rhombohedral MnCr2SnO6 (space group R3) / r2SCAN+U (remark: without LO-TO splitting) / highest phonon wavenumber at q = 0 (without LO–TO splitting) 655 1/cm
triclinic ErCuW2O8 (space group P-1) / r2SCAN (remark: without LO-TO splitting) / highest phonon wavenumber at q = 0 (without LO–TO splitting) 915 1/cm